orthorhombic SrCa2As2P (Amm2) by PET-OMAD-S (machine-learned potential) → G_Hill 27.22 GPa, VRH-averaged elastic modulus E 68.67 GPa, largest normal-mode wavenumber at the simulation cell's Brillouin-zone center 358.3 cm^-1, enthalpy of mixing ΔH_mix from the P-62m end members Ca3As2P and Sr3As2P 10.59 meV per atom, isotropic Poisson ratio (VRH) 0.262, vL (polycrystal) 4.786 km s⁻¹
AgGaP2Se4S2 (C2) by optB88-vdW → G_Hill 13.72 GPa, VRH-averaged elastic modulus E 35.60 GPa, largest normal-mode wavenumber at the simulation cell's Brillouin-zone center 500.1 cm^-1, isotropic Poisson ratio (VRH) 0.297
rhombohedral KB2SbO6 (R-3) by SevenNet-l3i5 (machine-learned potential) → G_Hill 33.97 GPa, VRH-averaged elastic modulus E 84.79 GPa, elastic stiffness constant C11 180.3 GPa, elastic stiffness constant C12 35.99 GPa, elastic stiffness constant C13 31.13 GPa, elastic stiffness constant C33 47.89 GPa
tetragonal BeHg4S5 (I-4) by DFT-PBEsol → G_Hill 21.58 GPa, VRH-averaged elastic modulus E 58.40 GPa, elastic stiffness constant C11 88.34 GPa, elastic stiffness constant C12 50.67 GPa, elastic stiffness constant C13 58.04 GPa
rhombohedral HgAsP (R3m) by MACE-MPA-0 (machine-learned potential) (remark: doubtful: it relaxed to a cell whose proportions differ from the given one's by over 8%) → G_Hill 10.51 GPa, VRH-averaged elastic modulus E 27.53 GPa, elastic stiffness constant C11 72.22 GPa, elastic stiffness constant C12 25.71 GPa, elastic stiffness constant C13 8.84 GPa, elastic stiffness constant C33 23.94 GPa
LiSc2In (Cmcm) by PET-OMAD-S (machine-learned potential) → G_Hill 30.31 GPa, VRH-averaged elastic modulus E 76.49 GPa, isotropic Poisson ratio (VRH) 0.262, vL (polycrystal) 4.728 km s⁻¹, transverse acoustic velocity vT in polycrystalline form 2.686 km s⁻¹, ΘD (elastic) 322.7 K
monoclinic Ag2Pd2Ni (P2/m) by SevenNet-0 (machine-learned potential) → G_Hill 32.64 GPa, VRH-averaged elastic modulus E 90.22 GPa, largest normal-mode wavenumber at the simulation cell's Brillouin-zone center 210.2 cm^-1, enthalpy of mixing ΔH_mix from the R-3m end members Pd4Ni and Ag4Ni -46.87 meV per atom, isotropic Poisson ratio (VRH) 0.382, vL (polycrystal) 4.053 km s⁻¹
rhombohedral In5N2PAs2 (R3m) by PET-OMAD-S (machine-learned potential) → G_Hill 28.04 GPa, VRH-averaged elastic modulus E 74.49 GPa, elastic stiffness constant C11 108.4 GPa, elastic stiffness constant C12 52.16 GPa, elastic stiffness constant C13 46.71 GPa, elastic stiffness constant C33 146.8 GPa